First-principles data

GGA-PBEsol run on tetragonal W2CuPt (space group P4/mmm) (remark: without LO-TO splitting) finished: highest zone-center phonon = 204 cm⁻¹
r²SCAN run on CsLuSTe (space group R3m), on the lattice of CsLaSTe (remark: without LO-TO splitting) finished: highest zone-center phonon = 189 cm⁻¹
r²SCAN run on tetragonal Ga2S2Te (space group I4_1md), -3% uniaxial strain along [100] (remark: without LO-TO splitting) finished: highest zone-center phonon = 388 cm⁻¹
PET-OMAD-S (machine-learned potential) run on rhombohedral Ge3Si2 (space group R-3m), +4.5% biaxial strain in the (0001) plane (remark: without LO-TO splitting) finished: highest zone-center phonon = 420 cm⁻¹